DFT results

- wurtzite GaN, Fe–Li complex (Fe(Ga)–Li(i)), charge 0, spin 2, about Cs symmetry, nucleus: Ga with 4 N at 1.92 to 2.00 Å and 1 Li at 2.36 Å, 3.39 Å from the atom with the most spin, mean of 2 alike: DD-PBE0 on HSE06 geometries ⁶⁹Ga nuclear quadrupole coupling eQV_zz/h 17.6 MHz, spin density integrated over the atom's Voronoi cell 0.005 electrons